First-principles data

| Crystal | System | Functional | Remark | Result |
|---|---|---|---|---|
| the aqueous cleavage of the Ga-P bond of Ga(OH)2(H2O)-PH2 (a cluster model of GaP) by OH⁻ | 6 further explicit waters, etchant at 1 mol/L, hydrolysis | r2SCAN-D4/SMD//B3LYP-D4 | this method missed its lab check; in ωB97M-V/SMD it lies below a neighboring minimum, so is no barrier from that side; includes the metal's uptake of water; the metal may hold too few waters | relative free energy of the second transition structure (H transfer) at 25 °C, with the sum of the isolated reactants set to zero 2.4 kJ mol⁻¹ |
| substrate-free HfO₂ film 8 cation layers thick, cut parallel to the (100) plane of the tetragonal P42/nmc crystal | indexed on a 3.6 × 3.6 × 5.2 Å cell, at -1.5% biaxial strain, bare | r2SCAN+rVV10 | not checked against measurements; the film left that phase as it relaxed, and what it became depends on the search | half the slab's total excess 2D stress along the 5.08 Å lattice vector (tensile positive) -7.86 N/m; surface excess stress per side of the slab, at right angles to the 5.08 Å cell axis (negative if compressive) 10.93 N/m; magnitude of the excess shear force per unit length per face along the 5.08 Å cell edge 0.04 N/m |
| missing oxygen atom in amorphous In-Ga-Zn oxide with In, Ga and Zn in the atomic ratio 10:1:1 | - | HSE | a learned potential made the glass; not checked against measurements | SD across samples of the long-range migration barrier (from the deepest site), charge +2 0.10 eV |
| uncovered (111) face of rhodium | surface Rh atom (bonded to 9 Rh, and to Mo of the adsorbate; 0.1 Å above the adsorbate-free surface's top heavy atom; one of 3 alike) beside the adsorbed product of the step MoO2Cl* → MoO2* + Cl* (earlier: MoO2Cl2 dissociates at its bond to Cl), coverage 1.01 per nm² | r2SCAN ΔSCF on r2SCAN+rVV10 geometries | its lab check passed, but had no case like this; the product may have lower forms | binding energy of the Rh 3d5/2 photoemission line (zero at the Fermi level, calibrated using one measured line) 307.11 eV; Rh 3d5/2 core-level shift with respect to the substrate line -0.11 eV; initial-state contribution to the Rh 3d5/2 core-level shift relative to the substrate peak -0.34 eV; final-state (screening) contribution to the Rh 3d5/2 binding energy shift from the substrate line 0.23 eV |
| amorphous InGaZnO₄ generated with a cooling rate of 270 K/ps | O atom (bonded to 2 In and 2 Zn; 2.89 Å from the defect) at interstitial H (charge +1; as a hydroxyl; nearest metals Zn at 2.4 Å, In at 2.6 Å, Ga at 2.6 Å, In at 2.8 Å and In at 2.9 Å) | r²SCAN | not checked against measurements; a learned potential made the glass; without the cell's charged background, about 0.2 eV higher per unit of positive charge; with the core hole its sign may differ | initial-state contribution to the O 1s binding energy shift from the average over O atoms in the defect-free film 0.06 eV; O 1s BE shift (initial state only, same atom, defective minus pristine) 0.13 eV |
| the gas-phase protolysis WH2Cp2 + HCl → WHCp2Cl + H2 | - | ωB97M-V//ωB97X-D3(BJ) | - | ratio of the Eckart tunneling-corrected to the uncorrected rate constant for the highest TS at 100 °C 1.3; ratio of the Eckart tunneling-corrected to the uncorrected rate constant for the highest TS at 200 °C 1.2; ratio of the Eckart tunneling-corrected to the uncorrected rate constant for the highest TS at 300 °C 1.1; ratio of the Eckart tunneling-corrected to the uncorrected rate constant for the highest TS at 400 °C 1.1 |
| gaseous BCl2(SMe)⁺ | doublet, cation of: dichloro(methanethiolato)borane | ωB97X-D3(BJ) | - | B–Cl distance (center to ligand) 1.699 Å; B–S separation 1.906 Å; ∠Cl–B–Cl 129 degrees; bond angle ∠(Cl–B–S) 115 degrees |
| Si-doped rutile TiO₂ (1 Si replacing Ti in 8 formula units) | (110) film at -2% biaxial strain, space group C2/m, the ideal rutile cell's axes a ≤ b | GGA-PBEsol | the same calculation in r2SCAN+rVV10 missed its lab check; for one orientation of the dopants; r2SCAN+rVV10 missed a lab check of how strain shifts anatase's soft mode; undoped rutile TiO2 comes out much too soft | soft TO mode frequency for E ∥ a 80 cm⁻¹; soft-mode frequency ωs in the b direction 80 cm⁻¹; soft-mode frequency ωs in the c direction 241 cm⁻¹; soft-mode fraction of the ionic dielectric constant along a 0.33; soft-mode share of the b-axis lattice permittivity 0.33; proportion of the ionic dielectric response along c arising from the soft phonon 0.22 |